DFT results

When LaMgZn2Ga2 (space group P-3m1) is calculated with DFT (r2SCAN), the avg. Bader vol. (La) is 23.7 Å^3, the avg. Bader vol. (Mg) is 6.4 Å^3, the avg. Bader vol. (Zn) is 20.7 Å^3 and the avg. Bader vol. (Ga) is 24.0 Å^3.
When C5H9N3 (space group P21/c) is calculated with r2SCAN+rVV10, the elastic stiffness constant C44 is 10.7 GPa, the elastic stiffness constant C55 is 7.2 GPa, the elastic stiffness constant C66 is 9.1 GPa, the elastic stiffness constant C15 is 6.8 GPa, the elastic stiffness constant C25 is 0.8 GPa and the elastic stiffness constant C35 is -3.4 GPa.